Crystal	Space group	Theory	Result
ordered Mg0.25Cd0.75Se	P-43m	strained cells' stresses (r²SCAN+rVV10)	P-wave modulus (AMSET input) 73 GPa
Ni2TiO4	Cmmm	DFT (r2SCAN)	formation enthalpy -2.01 eV/atom